bare W(110) versus amorphous SiO2 with 4.1 OH per nm², initial uptake of HfCl4 after the inhibitor hexafluoroacetylacetone (enol) (100 Pa; a full layer wherever it stays), precursor at 10 Pa by transition-state theory on r2SCAN+rVV10 (no better than guessing on published processes) (remark: this method missed its lab check on sticking probabilities; first steps on ideal surfaces, not a film's selectivity; one patch of a glass that a learned potential made; the limits are for a further step that takes 1 s or no time; the slab has a lower form; this approach missed its lab check on selectivity; uptake on W(110) is rough) -> lower limit of the common logarithm of the W(110)-to-SiO₂ uptake-rate ratio at 250 °C -2.5, lower limit of the common logarithm of the W(110)-to-SiO₂ uptake-rate ratio at 350 °C -4.9, maximum log10 ratio of uptake rates, W(110) over SiO₂, at 250 °C (upper bound) 0.0, maximum log10 ratio of uptake rates, W(110) over SiO₂, at 350 °C (upper bound) 0.0